When CaAg (Cmcm) is calculated with r2SCAN, from the Fermi surface, the mean plasma frequency is 5.03 eV.
When Ta3TeSe5 (Cm) is calculated with r2SCAN+rVV10, from the Fermi surface, the mean plasma frequency is 2.01 eV.
When Ta$_{4}$NiB (P4/mcc) is calculated with r2SCAN, from the Fermi surface, the mean plasma frequency is 2.63 eV.
We ran r2SCAN, from the Fermi surface on AgO (P42/mmc) and found that its mean plasma frequency is 3.32 eV.
When MnCoCuGe$_{2}$ (Pmma) is calculated with r2SCAN, from the Fermi surface, the mean plasma frequency is 3.47 eV.
When MoMn$_{2}$B$_{4}$ (Immm) is calculated with r2SCAN, from the Fermi surface, the mean plasma frequency is 4.54 eV.
When ThCoP (Pnma) is calculated with r2SCAN, from the Fermi surface, the mean plasma frequency is 2.64 eV.
When CsPd$_{5}$SnS$_{2}$ (P4/mmm) is calculated with r2SCAN+rVV10, from the Fermi surface, the mean plasma frequency is 2.52 eV.
We ran r2SCAN, from the Fermi surface on GaTi4N3 (P63/mmc) and found that its mean plasma frequency is 1.76 eV.
We ran r2SCAN, from the Fermi surface on Y$_{3}$Pa$_{2}$Ir$_{3}$ (P6$_{3}$/mcm) and found that its mean plasma frequency is 2.01 eV.
When MnPdGe (P-62m) is calculated with r2SCAN, from the Fermi surface, the mean plasma frequency is 4.11 eV.
We ran r2SCAN, from the Fermi surface on Zr$_{3}$Rh$_{5}$ (Cmcm) and found that its mean plasma frequency is 2.71 eV.
When NiAs-type nickel bismuthide is calculated with r2SCAN+rVV10, from the Fermi surface, the mean plasma frequency is 6.44 eV.
When InPd2Pr (P63/mmc) is calculated with r2SCAN+rVV10, from the Fermi surface, the mean plasma frequency is 4.80 eV.
We ran r2SCAN, from the Fermi surface on V2Ru (P-3m1) and found that its mean plasma frequency is 3.95 eV.
When eta-Hf$_{3}$N$_{2}$ is calculated with r2SCAN, from the Fermi surface, the mean plasma frequency is 3.56 eV.
We ran r2SCAN, from the Fermi surface on Mn$_{2}$PtAl (I4/mmm) and found that its mean plasma frequency is 4.18 eV.
We ran r2SCAN, from the Fermi surface on Ru3Rh3Ge8 (I-4) and found that its mean plasma frequency is 1.97 eV.
When PtPb (P63/mmc) is calculated with r2SCAN+rVV10, from the Fermi surface, the mean plasma frequency is 6.95 eV.
We ran r2SCAN+rVV10, from the Fermi surface on Ti$_{2}$InB$_{2}$ (P-6m2) and found that its mean plasma frequency is 3.70 eV.
When LuB$_{2}$C (Pbam) is calculated with r2SCAN+rVV10, from the Fermi surface, the mean plasma frequency is 4.17 eV.
We ran r2SCAN, from the Fermi surface on La$_{2}$Pd$_{6}$B (P4/mmm) and found that its mean plasma frequency is 3.33 eV.
We ran r2SCAN, from the Fermi surface on Pd$_{3}$Be (I-42m) and found that its mean plasma frequency is 3.30 eV.
We ran PBE, from the Fermi surface on Y$_{3}$Sc$_{3}$ReTe$_{2}$ (P-62m) and found that its mean plasma frequency is 1.79 eV.